Simulation summary

r2SCAN meta-GGA run on Pd₆PbSe₂ (space group No. 107) finished: V/N = 18 Å³ per atom